DFT results

Al₀.₄₀₅Si₀.₃₃₅Y₀.₂₆O₁.₆₆₇ glass by hybrid DFT (HSE06) (remark: a learned potential made the glass) -> calculated E_g (with band tails) 5.79 eV
Al₀.₅₅Ta₀.₄₅O₁.₉₅ glass by hybrid DFT (HSE06) (remark: a learned potential made the glass) -> calculated E_g (with band tails) 5.04 eV